Simulation summary

Fe2CoNi (space group P4/mmm), -0.5% biaxial strain in the (100) plane by PBEsol → net moment 1.92 μB/atom
HfVO4 (space group P-4m2), pressurized to 20 GPa by PBE (remark: doubtful) → mean distance to the nearest neighbour 1.973 Å
perovskite KTaO3 by BLYP → mean electron mass 0.41 m_e; vs lab value: electron mass = 0.5 m_e (density-of-states, degenerate n-type, Schottky barrier tunnelling)
ordered BeIr2Ga0.5Al0.5 (space group R-3m), under biaxial strain of -0.8% in the (0001) plane by r²SCAN → lattice constant a 4.085 Å, lattice constant c 20.34 Å, density 14.98 g/cm³, mean distance to the nearest neighbour 2.500 Å, shortest distance from Al to its first shell of neighbours 2.506 Å, longest distance from Al to its first shell of neighbours 2.526 Å
CdPbS2 (space group P3m1) by PBE (remark: doubtful: the cell is unstable against strain in DFT) → elastic constant C11 51.65 GPa, elastic constant C12 29.64 GPa, elastic constant C13 30.06 GPa, elastic constant C33 57.32 GPa, elastic constant C44 -9.70 GPa
Sc2LuAlO6 (space group R3) by PBE → density 5.549 g/cm³, mean distance to the nearest neighbour 2.009 Å, lattice constant a 5.315 Å, lattice constant c 14.23 Å, mean distance from the Lu site to its 3 nearest neighbours 2.148 Å
Cs2PtC2 (space group P-3m1), (10-10) biaxial strain, ε∥ = -2.25%, ε⊥ = 0 by GLLB-SC → mean electron mass 0.34 m_e
Sn5Si7 (space group Cm), +1% biaxial strain in the (001) plane by r²SCAN+SOC → density of states within about 0.4 eV of the Fermi level 0.057 states/eV per atom
rhombohedral BN by GFN1-xTB (tight binding) → bulk modulus 126 GPa; vs lab value: bulk modulus = 33.4 GPa (rhombohedral, energy-dispersive XRD)
Zr2VWMn4 (space group R-3m) by revPBE (remark: doubtful: it includes the strain energy of another functional's geometry) → energy of formation 0.00 eV/atom
LiVO2 (space group I41/amd) by PBEsol → net moment 0.00 μB/atom
GaB3N2P2 (space group Imm2) by PBE+D3(BJ) (remark: doubtful) → hole mass (harmonic mean over directions) 0.470 m_e
V3MoO6 (space group R3), lattice parameters set to Nb3MoO6 values by r²SCAN+rVV10 (remark: doubtful) → density of states within about 0.2 eV of the Fermi level 0.475 states/eV per atom, spin polarisation near the Fermi level 72.19 %, largest spin moment on one atom 1.877 μB
LiCuBr2, sheet, -1% in-plane uniaxial strain perpendicular to the shortest lattice vector by HSE06+D3(BJ) → computed smallest direct gap 4.057 eV
rock salt SnSb, -2% strain applied along the [111] axis by WC (remark: doubtful: the k-mesh, or the interpolation on it, may be too coarse) → density of states within about 0.2 eV of the Fermi level 0.499 states/eV per atom, mean Fermi velocity 12.71 10⁵ m/s
Sn2SeTe (space group Amm2), +3% biaxial strain in the (001) plane, other dimensions held by PBE+rVV10L → energy relative to the unstrained cell 18.09 meV/atom, mean in-plane stress, positive in tension 3.064 GPa
GaAl2N3 (space group P3m1), under biaxial strain of +3% in the (0001) plane by PBE → lattice constant a 3.241 Å, lattice constant c 7.628 Å, density 3.965 g/cm³, mean distance to the nearest neighbour 1.928 Å, shortest distance from Al to its first shell of neighbours 1.901 Å, longest distance from Al to its first shell of neighbours 1.962 Å
Ge3Si5 (space group Pmm2) by r²SCAN → volume 21.1 Å³/atom
HfWB (space group P3m1) by PET-OMat-S (machine-learned potential) → energy of formation -0.25 eV/atom
NbReGe2Si2 (space group Cm), +1% biaxial strain in the (001) plane by PBEsol → volume 14.6 Å³/atom
Mg2TiO4 (space group P-3m1), lattice parameters set to Mg2SiO4 values by PBEsol → mean distance to the nearest neighbour 1.851 Å, mean distance from the Ti site to its 4 nearest neighbours 1.799 Å
fcc Ir (space group Fm-3m) by PBEsol → bulk modulus 386 GPa; vs lab value: bulk modulus = 355 GPa (fcc, 300 K)
Li3Cu5 (space group P3m1) by WC → density of states within about 0.2 eV of the Fermi level 0.335 states/eV per atom
Zn3InScO6 (space group R3m) by r²SCAN+D3(BJ) → computed smallest direct gap 1.867 eV